Simulation summary

formula, system, theory, remark, free-surface segregation energy from a substitutional site in bulk Mo (negative if bound) (solute on the TiN fracture surface) [eV]
Cu segregant at the N-terminated Mo(110)/TiN(111) coincidence interface, "one solute atom per 0.98 nm², matched at 14:13 surface cells, rotated by 0.8°, TiN strained by 0.2% and -2.7%", r²SCAN, "not checked against measurements; an idealized interface, with no sites tried inside the TiN; the fracture surfaces are metastable", -1.30